single Ni adatom at an A step (with a square microfacet) of Au(111); transition-state theory on PBEsol with r2SCAN+rVV10's prefactor (remark: the same calculation in r2SCAN+rVV10 missed its lab check on barriers; only a scale, as the barrier is under 3 kT); single-path rate of terrace migration by hopping at 400 °C: 1.1e+11 s⁻¹
amorphous Ga2O3, O atom (of those within 4 Å) whose 1s level changes most at an O vacancy holding one H (charge +1); HSE06 ΔSCF on r2SCAN geometries (remark: not checked against measurements; a learned potential made the glass; without the cell's charged background, about 0.2 eV higher per unit of positive charge; some sites include a lasting rearrangement of the glass); O 1s ⟨ΔEb⟩ over 24 sites (zero at the mean O binding energy of the film without defects): 0.41 eV; minimum ΔEB(O 1s) over 24 sites, referenced to the mean for O in the defect-free film: -1.06 eV; XPS binding-energy shift of O 1s from the oxygen average in the defect-free film (highest value among 24 sites): 1.24 eV
monoclinic HfO2 (space group P2_1/c, monoclinic), In_Hf–Sn_Hf pair, charge -1, atom: O with 2 Hf at 2.12 to 2.24 Å, 1 Sn at 2.14 Å and 1 In at 2.26 Å, 2.1 Å from the defect; r2SCAN ΔSCF (remark: such values missed their lab check); oxygen 1s core-electron binding energy minus its value at the same site in the defect-free lattice: -0.36 eV; O 1s BE shift referenced to the mean over O sites in the pristine host: -0.12 eV; initial-state contribution to the O 1s core-level shift relative to the same site in the perfect crystal: -0.23 eV; final-state term of the O 1s CLS (referenced to the equivalent site in the defect-free bulk): -0.13 eV
InAs(111)B-2×2 free of foreign adsorbates, reaction H2O(g) → OH* + H* (dissociative adsorption) at two atoms of one trimer (bare As and bare As), 1.92 nm² cell; transition-state theory on HSE06-D3(BJ)//r2SCAN+rVV10 (remark: r2SCAN+rVV10 missed its lab check on barriers); log10 of the reaction rate per free site in s⁻¹ from the gas at 1 Torr and 400 °C: -7.0; log10 of the reaction rate per free site in s⁻¹ from the gas at 1 Torr and 550 °C: -5.2; log10 of the reaction rate per free site in s⁻¹ from the gas at 1 Torr and 700 °C: -3.9; log10 of the surface reaction rate constant in s⁻¹, starting from the adsorbed state, at 400 °C: 0.0; log10 of the surface reaction rate constant in s⁻¹, starting from the adsorbed state, at 550 °C: 2.0
elementary step HCHO* ⟶ HCO* + H* on a Ru(0001) surface precovered with 4-isopropyltoluene at 0.6 nm⁻², 1.59 nm² cell, cymene: p-cymene; optB88-vdW//rev-vdW-DF2 (remark: the same calculation in rev-vdW-DF2 missed its lab check on clean surfaces' barriers; any barrier to entering the layer is left out); transition-state energy referenced to the vapor-phase reactant: -1.24 eV
polar Pca2₁ HfO2 containing Ca on 6.25% of cation sites together with compensating O-site vacancies on 3.12% of O sites, (111) film at -2% biaxial strain, one quasi-random Hf30Ca2O62 cell, uniform polarization reversal with oxygen crossing the cation planes, through Pbcm; r2SCAN+rVV10 (remark: this method missed its lab check; real films switch at far lower fields); forward intrinsic coercive field (maximum-slope estimate from the switching path): 17.0 MV/cm; backward-switching intrinsic Ec, from the steepest gradient of the energy–polarization path: 19.3 MV/cm
short-circuited Cu(111)/wurtzite Zn0.67Mg0.33O(0001)/Cu(111) capacitor, 8 cation planes thick, ordered alloy with zigzag chains of the rarer cation, fcc Cu strained to fit the film, abrupt single-domain model; r2SCAN+rVV10 (remark: not checked against measurements); mid-film strain along the film normal, referenced to bulk with identical in-plane lattice constants: 0.2 %; average out-of-plane polar cation–anion displacement in the bulk: 0.61 Å
amorphous Ta2O5 with 4.7 OH per nm², reaction O-AlMe2* + H2O → O-AlMe(OH)* + CH4 (co-reactant's ligand exchange; following O-H* + AlMe3 → O-AlMe2* + CH4; the grafted Al is bonded to one O and one OH of the surface), 1.27 nm² cell; RPBE//r2SCAN+rVV10 (remark: r2SCAN+rVV10 missed its lab check on barriers; a lower path may exist; one patch of a glass that a learned potential made); E(TS) − E(adsorbed reactants): 1.01 eV; saddle-point energy relative to the reactant asymptote: 0.72 eV; reverse barrier from an intermediate: 2.07 eV
As dangling bond (backed by one Al, one Ga and one In) with added SH near the interface of Al2O3 on As-terminated In0.5Ga0.5As(001), 0.8 Å into the In0.5Ga0.5As from interface 2, the lower As-terminated (001) face of In0.5Ga0.5As against Al2O3; HISS (remark: one site in one model; shallow levels aren't counted; a lower structure may be missing; the passivant also bonds to other atoms; includes a wider rearrangement of the stack; a nearby site is lower; a lower state of another sort isn't counted); charge state stable throughout the band gap of In0.5Ga0.5As: 0.00 e
aqueous-phase rupture of the Ti–O linkage in Ti(OH)3-OTi(OH)3, a cluster mimicking TiO2, by a pair of HF molecules, 3 further explicit waters, etchant at 1 mol/L, its parts already together, a path on which the metal first binds the new group; ωB97M-V/SMD//B3LYP-D4 (remark: this method missed its lab check; includes the metal's uptake of water; the metal may hold too few waters; forms with a further bridge, which can be much lower, were left out); Gibbs free energy of the reactant complex relative to the separated reactants at 25 °C: -19.3 kJ/mol; Gibbs free energy change at 25 °C from the separated reactants to transition state 1 (Ti-F bond-forming step): -8.2 kJ/mol; Gibbs free energy of the first intermediate (bond intact, new non-water ligand on the metal) relative to the separated reactants at 25 °C: -49.2 kJ/mol; relative free energy of TS2 at 25 °C (Ti-F bond formation, separated reactants taken as zero): -30.0 kJ/mol; relative Gibbs energy ΔG of INT2 (bond uncleaved, incoming non-water group bound to the metal, 25 °C, separated reactants as zero): -89.8 kJ/mol; Gibbs energy ΔG of the Ti–O bond-breaking transition state TS3 at 25 °C referenced to infinitely separated reactants: -43.4 kJ/mol
subsurface P_i in PtSi(011) (Si termination), axes b < a < c, 1.3 P atoms/nm², most stable site up to 2.37 Å deep; r2SCAN+rVV10 on rescaled rev-vdW-DF2 geometries (remark: the same calculation in rev-vdW-DF2 missed its lab check on pure metals; metastable, as a structure with a displaced host atom lies over 1 eV lower); reaction energy ΔE for PH3(g) → absorbed P + 3/2 H2(g) (ΔE < 0 exothermic): 2.50 eV; energy relative to the adsorbed state P*: 2.76 eV
HF2⁻ attack cleaving the Si–O bond of Si(CH3)2–O in the cyclic cluster Si(CH3)2O(SiH2O)3 modelling a low-k organosilicate, in aqueous solution, 3 further explicit waters, etchant at 1 mol/L, associative path; r2SCAN-D4/SMD//B3LYP-D4 (remark: this method missed its lab check); Gibbs free energy of the reactant complex relative to the separated reactants at 25 °C: 29.3 kJ/mol; Gibbs free energy change at 25 °C from the separated reactants to transition state 1 (Si-F bond-forming step): 68.4 kJ/mol; relative Gibbs energy of the intermediate adduct (25 °C, separated reactants taken as zero): 65.5 kJ/mol; Gibbs free energy of the product complex relative to the separated reactants at 25 °C: 20.9 kJ/mol
clean MgO(100), ordered monolayer of the sulfonic acid C18H38O3S (R-SO3H → RSO3* + H*, R = octadecyl, H* on a surface anion), 3.25 molecules per nm², 2 per cell; rev-vdW-DF2 (remark: not checked against measurements); grafting energy per molecule from the vapour onto the ungrafted surface (favourable when negative): -3.43 eV; area-normalized reaction energy with respect to the uncoated substrate and the vapor (negative values favorable): -11.1 eV/nm²
amorphous In-Ga-Zn oxide (In:Ga:Zn = 3:1:1), O atom (bonded to 4 In; 3.13 Å from the defect) at an O vacancy (charge +2; the missing O was bonded to 2 In, 1 Ga and 1 Zn; nearest metals Zn at 2.3 Å, In at 2.5 Å, In at 2.7 Å, Ga at 2.9 Å and In at 3.1 Å); DFT-r2SCAN (remark: not checked against measurements; a learned potential made the glass; without the cell's charged background, about 0.2 eV higher per unit of positive charge; with the core hole its sign may differ); ΔEB(O 1s, initial state) with respect to the pristine-film O average: 0.14 eV; O 1s binding energy shift in the initial-state approximation, relative to the same atom without the defect: 0.03 eV
Si–O bond cleavage in Si(OSiH3)2(OH)-OH (SiO2 cluster model) by HF with H3PO4 in aqueous solution, 3 further explicit waters, etchant at 1 mol/L, its parts already together, associative path; ωB97M-V/SMD//B3LYP-D4 (remark: this method missed its lab check; in ωB97M-V/SMD it lies below a neighboring minimum, so is no barrier from that side); G(TS2) − G(separated reactants) for H transfer at 25 °C: 30.6 kJ/mol
a single Bi adatom at a B step (with a triangular microfacet) of Cu(111); DFT-PBEsol; adsorption energy difference between the foot of the step and the terrace (step minus terrace, negative if the step is favored): -0.687 eV